First-principles data

Q: What does r2SCAN+rVV10 give for a freestanding (011)-oriented ZrO2 thin film 8 cation layers thick, cut from the ferroelectric orthorhombic Pca2_1 phase (P ∥ c, 3 H2O(ads) per face and 1 H⁺ transferred (+ face → − face) per 38 Å² cell) (remark: not checked against measurements)?
A: The effective coordination number (ECoN) of cation layer 7 from the positive polar face is 6.7 and the effective coordination number (ECoN) of cation layer 8 from the positive polar face is 6.3.

Q: What does r2SCAN+rVV10 give for a freestanding (101)-oriented HfO2 thin film 8 cation layers thick, cut from the ferroelectric orthorhombic Pca2_1 phase (bulk P along [001], H2O surface density of 4 per 36 Å² on each of the two faces) (remark: not checked against measurements; it may have no barrier to the lower form; only metastable)?
A: The effective coordination number (ECoN) of cation layer 7 from the positive polar face is 6.7 and the effective coordination number (ECoN) of cation layer 8 from the positive polar face is 6.5.